Simulation summary

Q: What does HISS give for Pb2SiC (R3m, #160) (pressurized to 1.5 GPa)?
A: The DOS within ~0.2 eV of E_F is 0.218 states/eV per atom.

Q: What does DFT (r2SCAN) give for epsilon-Co3N?
A: The DOS within ~0.2 eV of E_F is 0.934 states/eV per atom, the DOS spin polarization near E_F is -68.93 % and the largest atomic spin magnetic moment is 1.313 Bohr magnetons.

Q: What does hybrid DFT (HSE06) give for Ta4Cr2C3 (P3m1, #156)?
A: The DOS within ~0.2 eV of E_F is 0.279 states/eV per atom, the Voigt–Reuss–Hill shear modulus is 147.9 GPa, the Hill Young's modulus E_H is 375.6 GPa, the elastic stiffness coefficient c11 is 527.5 GPa, the elastic stiffness coefficient c12 is 149.9 GPa and the elastic stiffness coefficient c13 is 142.2 GPa.

Q: What does rVV10+SOC give for BaGe2 (P6/mmm, #191)?
A: The DOS within ~0.2 eV of E_F is 0.516 states/eV per atom.

Task: estimate the PBEsol+SOC result for cubic LaCoO3.
Answer: DOS within ~0.2 eV of E_F 0.836 states/eV per atom and largest single-atom μ_orb (magnitude) 0.126 Bohr magnetons

Task: estimate the DFT (LDA) result for Si7C (Pm, #6) ((100)-plane biaxial strain: +1%).
Answer: DOS within ~0.2 eV of E_F 0.077 states/eV per atom

Task: estimate the PBEsol+SOC result for CrRh3 (Pmmn, #59).
Answer: DOS within ~0.2 eV of E_F 1.067 states/eV per atom

Task: estimate the DFT (r2SCAN) result for MnIr2Al4 (R-3m).
Answer: DOS within ~0.2 eV of E_F 0.262 states/eV per atom, DOS spin polarization near E_F -28.21 %, Voigt–Reuss–Hill shear modulus 85.33 GPa, Hill Young's modulus E_H 218.9 GPa, elastic stiffness coefficient c11 307.8 GPa and elastic stiffness coefficient c12 130.7 GPa

Q: What does r2SCAN+D3(BJ)+SOC give for Ba4SiGe3 (Cm, #8)?
A: The DOS within ~0.2 eV of E_F is 0.283 states/eV per atom.

Task: estimate the DFT (r2SCAN) result for Ni3Sb (P63/mmc).
Answer: DOS within ~0.2 eV of E_F 0.721 states/eV per atom, Voigt–Reuss–Hill shear modulus 63.39 GPa, Hill Young's modulus E_H 170.8 GPa, elastic stiffness coefficient c11 281.4 GPa, elastic stiffness coefficient c12 138.4 GPa and elastic stiffness coefficient c13 137.6 GPa

Task: estimate the WC result for CrFeRhGe (F-43m, #216).
Answer: DOS within ~0.2 eV of E_F 1.010 states/eV per atom, average band velocity magnitude at E_F 1.465 10⁵ m/s, DOS spin polarization near E_F 97.44 % and largest atomic spin magnetic moment 2.097 Bohr magnetons

Q: What does AM05 give for Co3GaC (Pm-3m) (remark: doubtful: the average over energy may be far from the value at the Fermi level itself, and can even change the other way)?
A: The DOS within ~0.2 eV of E_F is 0.547 states/eV per atom.

Q: What does DFT (r2SCAN) give for ZrPtSe2Te2 (P-3m1)?
A: The DOS within ~0.2 eV of E_F is 0.196 states/eV per atom.

Q: What does DFT-PBEsol give for SrPd2SnP (I4mm, #107) ((001)-plane biaxial strain: -2.4%)?
A: The DOS within ~0.2 eV of E_F is 0.502 states/eV per atom, the ΔE vs. the undeformed cell is 8.560 meV atom⁻¹ and the ⟨σ_∥⟩ (tension positive) is -2.713 GPa.

Q: What does hybrid DFT (HSE06) give for Y2RuZnC (P4/mmm, #123) ((100)-plane biaxial strain: -1%)?
A: The DOS within ~0.2 eV of E_F is 0.228 states/eV per atom, the ΔE vs. the undeformed cell is 4.321 meV atom⁻¹ and the ⟨σ_∥⟩ (tension positive) is -3.768 GPa.

Q: What does DFT-PBEsol give for LiScTaCoCu2Al3 (Pm, #6)?
A: The DOS within ~0.2 eV of E_F is 0.710 states/eV per atom.

Task: estimate the hybrid DFT (HSE06) result for Ir3Pt2Al5 (P4/mmm, #123) ((001)-plane biaxial strain: +2%).
Answer: DOS within ~0.2 eV of E_F 0.157 states/eV per atom

Task: estimate the hybrid DFT (HSE06) result for Fe2Co3Pt2Ni (I-4m2).
Answer: DOS within ~0.2 eV of E_F 0.422 states/eV per atom, DOS spin polarization near E_F -58.39 % and largest atomic spin magnetic moment 3.384 Bohr magnetons

Q: What does AM05 give for Nb2MoRu4Ag (P4/mmm, #123)?
A: The DOS within ~0.2 eV of E_F is 0.814 states/eV per atom.

Q: What does rVV10 give for MnNbSe3 (P21/m)?
A: The DOS within ~0.2 eV of E_F is 0.515 states/eV per atom and the largest atomic spin magnetic moment is 3.189 Bohr magnetons.

Task: estimate the WC result for MnRh2In (P4/mmm, #123) ((001)-plane biaxial strain: +2%).
Answer: DOS within ~0.2 eV of E_F 0.736 states/eV per atom, average band velocity magnitude at E_F 2.383 10⁵ m/s, DOS spin polarization near E_F 63.75 % and largest atomic spin magnetic moment 3.697 Bohr magnetons

Q: What does DFT-PBEsol give for PdNiSi2 (P4mm, #99)?
A: The DOS within ~0.2 eV of E_F is 0.285 states/eV per atom and the average band velocity magnitude at E_F is 6.241 10⁵ m/s.

Task: estimate the DFT-PBEsol result for MnRhNiIn (Pmmm, #47).
Answer: DOS within ~0.2 eV of E_F 0.405 states/eV per atom, average band velocity magnitude at E_F 4.432 10⁵ m/s, DOS spin polarization near E_F -6.43 %, largest atomic spin magnetic moment 3.682 Bohr magnetons, MAE (positive for easy axis) -0.087 meV atom⁻¹ and MAE per unit volume (positive for easy-axis anisotropy) -0.978 MJ/m³

Task: estimate the vdW-DF3-opt1 result for Ta2NiAs (P2_1/m, #11).
Answer: DOS within ~0.2 eV of E_F 0.524 states/eV per atom